DFT results

* Ir2Ni2ReW (P21/m): r2SCAN enthalpy of formation -0.17 eV per atom
* V2FeO4 (Fd-3m): r2SCAN+U enthalpy of formation -2.25 eV per atom